1. K2MgCoH6 [P-3], neutral H interstitial (H_i), supercell size: 30 atoms: r2SCAN maximum host-atom displacement 0.788 Å